Simulation summary

## ZrMgN2 in R-3m, evaluated at temperature T = 300 K
r²SCAN results
frequency below which heat is carried (50%): 115 cm-1
frequency below which heat is carried (90%): 292 cm-1

## NbCaSi2O7 in C2, evaluated at temperature T = 300 K
r²SCAN results
frequency below which heat is carried (50%): 81 cm-1
frequency below which heat is carried (90%): 326 cm-1